Calculated properties

[DFT (LDA)] Ge3SiSn in Cm, monoclinic, Al_{Ge} center (site 4 of 6), 1 out of 18 (remark: doubtful): ΔE_sub = 0.2 eV
[DFT (r2SCAN)] orthorhombic BeN2Si, Te_{Be} center, 1 out of 8: ΔE_sub = 11.1 eV
[DFT (r2SCAN)] Mo2Ru3Co3 in P-6m2, Nb substituting for Mo (site 2 of 2), 1 in 6: ΔE_sub = -0.4 eV
[DFT (r2SCAN)] C7GeSi8 in Pmm2, orthorhombic, B_{C} center (site 2 of 5), 1 out of 14: ΔE_sub = 0.3 eV
[PET-OMat-S (machine-learned potential)] Ti3Se5 in P-1, P substituting for Se (site 3 of 5), 1 in 20: ΔE_sub = 0.8 eV
[rVV10] TiSe2 in C2/m, Ta substituting for Ti, 1 in 12: ΔE_sub = 0.9 eV
[DFT (r2SCAN)] HfPdZr2 in P4/mmm, tetragonal, Cu_{Pd} center, 1 out of 8: ΔE_sub = 1.1 eV
[hybrid DFT (HSE06)] lithium niobate-type MgO3Ti, Zn_{Mg} center, 1 out of 8: ΔE_sub = 2.9 eV
[DFT (r2SCAN)] HfZr3C2S2 in P3m1, Se substituting for S (next to 3 Hf and 3 Zr), 1 in 8: ΔE_sub = 0.8 eV
[DFT (LDA)] CrMn2Si in Fm-3m, cubic, Ti_{Mn} center, 1 out of 16 (remark: doubtful: it includes the strain energy of another functional's geometry): ΔE_sub = 0.6 eV
[mBEEF] gahnite (Al2O4Zn), H_{O} center, 1 out of 16 (remark: doubtful: it includes the strain energy of another functional's geometry): ΔE_sub = 7.8 eV
[DFT (PBEsol)] CuMg3Si2Y3 in P-62m, hexagonal, Hf_{Y} center, 1 out of 9: ΔE_sub = 1.0 eV
[MS2] paratellurite (O2Te), Hf_{Te} center, 1 out of 8 (remark: doubtful: it includes the strain energy of another functional's geometry): ΔE_sub = -6.9 eV
[DFT (PBEsol)] MgGeP2 in I-42d, Ni substituting for Ge, 1 in 8 (remark: doubtful): ΔE_sub = 1.5 eV
[DFT (PBEsol)] CdO in R3m, rhombohedral, F_{O} center (site 1 of 3), 1 out of 12: ΔE_sub = -1.2 eV
[DFT (r2SCAN)] BiCl5Hg4S2 in P21, monoclinic, Pb_{Hg} center (site 2 of 4), 1 out of 8 (remark: doubtful): ΔE_sub = -0.8 eV
[r2SCAN+rVV10] CrNiO4Zn in Imma, orthorhombic, S_{O} center (next to 1 Cr, 2 Ni and 1 Zn), 1 out of 16 (remark: doubtful: it includes the strain energy of another functional's geometry): ΔE_sub = 2.5 eV
[MACE-MPA-0 (machine-learned potential)] BaCo2P4 in I4/mmm, tetragonal, Cu_{Co} center, 1 out of 8: ΔE_sub = 0.6 eV
[hybrid DFT (HSE06)] MgSc3Pt2 in Pmc21, Hf substituting for Sc (site 1 of 3), 1 in 12: ΔE_sub = 0.3 eV
[DFT (r2SCAN)] BaO3Zr in I4/mcm, tetragonal, H_{O} center (6-fold site), 1 out of 24: ΔE_sub = 5.8 eV
[r2SCAN+rVV10] YNi3AuB in P-31m, Se substituting for B, 1 in 6: ΔE_sub = 1.6 eV
[hybrid DFT (HSE06)] MoNTa in P4/nmm, tetragonal, Hf_{Mo} center, 1 out of 8: ΔE_sub = 0.7 eV
[rVV10] F2NiS6 in C2/m, monoclinic, Co_{Ni} center, 1 out of 4 (remark: not the ground state): ΔE_sub = 0.0 eV
[hybrid DFT (HSE06)] GaAl2Sb3 in P2, In substituting for Ga, 1 in 4 (remark: doubtful: it includes the strain energy of another functional's geometry): ΔE_sub = 0.1 eV